Computed values

compound & space group & case & method & θ$_{CW}$ (linear response) [K] \\
\hline
La$_3$Mn$_4$As$_3$O$_4$ & P4/mmm, #123 & transition: Néel & r2SCAN linear response & -2633 \\